First-principles data

* tetragonal ZrMoSi (I4/mmm): PET-OMat-S (machine-learned potential) modulus of rigidity (Hill average) 70.34 GPa, isotropic Young's modulus in the Voigt–Reuss–Hill (VRH) scheme 185.7 GPa, total energy with respect to the Pnma structure 67.07 meV atom⁻¹, Poisson's ratio νH in the Hill approximation 0.320
* orthorhombic Sn2C5Si (Pmm2): OFR2 N(E) within ~0.2 eV of EF 0.274 states/eV per atom
* tetragonal Ca2NiAu3Ga4 (P-4m2): MACE-MPA-0 (machine-learned potential) volume 20.1 Å3/atom
* triclinic Cs2SnPbSe6 (P1), (001)-plane biaxial strain: -2%: PBEsol volume 34.5 Å3/atom
* tetragonal YAg2Ga2 (I4/mmm): PET-OMAD-S (machine-learned potential) lowest ω_opt(Γ) (< 0 if imaginary) 83.56 cm⁻¹
* hexagonal Cr4AlN3 (P63/mmc): PBEsol+SOC N(E) within ~0.4 eV of EF 0.788 states/eV per atom, maximum local spin moment 2.373 μ_B, largest absolute orbital contribution to an atom's magnetic moment 0.030 μ_B
* monoclinic CuInSeS (Cc), P1 ordering, 67% unlike pairs: PBEsol E − E(Cc ordering) -0.006 meV atom⁻¹
* RaO (P63/mmc): r2SCAN+SOC computed energy gap 2.47 eV